Simulation summary

AlIn2AsSb2 (P3m1), (11-20)-oriented surface, thickness t = 9.0 Å by DFT-PBE -> CBM depth below vacuum 4.0 eV
hafnium zirconium sulfide (Hf2ZrS6) (R-3), ultrathin sheet, 2-layer by PBE+D3(BJ) -> computed smallest valence-to-conduction band gap at the same k-point 1.593 eV
In (P63/mmc) by DFT (LDA) (remark: doubtful) -> DOS near EF (about ±0.2 eV) 0.440 states/eV per atom, average band velocity magnitude at EF 10.61 10⁵ m/s
Ge2Sb2SeTe4 (Cm) by PET-OMat-S (machine-learned potential) -> volume per atom 32 A^3/atom
Sn2S3Se (P3m1), neutral Se-on-S antisite (site 3 of 6), 36-atom cell, from the pure elements by DFT (LDA) (remark: doubtful: it includes the strain energy of another functional's geometry) -> defect formation energy 0.2 eV
HgZnCd2Mg2Te6 (C2) by DFT (LDA) -> hole effective mass (harmonic mean over directions) 0.195 m0, shear modulus (VRH average) 15.23 GPa, isotropic Young's modulus in the Voigt–Reuss–Hill (VRH) scheme 41.04 GPa, frequency of the highest optical mode at Γ in the computed cell 272.0 cm⁻¹, alloy formation enthalpy from the Imm2 parent compounds MgCdHgTe3 and MgCdZnTe3 -1.970 meV atom⁻¹, Voigt-Reuss-Hill Poisson ratio ν_VRH 0.347
magnesium tin bromide (MgSn2Br6) (P-31m) by DFT (LDA) -> electron band mass 0.34 m0
Mo3NbS4Se4 (Pm), neutral antisite Nb on the Mo sublattice (next to 3 S and 3 Se), 24-atom cell, chemical potentials of the pure elements by PET-MAD-S 1.6 (machine-learned potential) (remark: doubtful: it includes the strain energy of another functional's geometry) -> defect formation energy -0.4 eV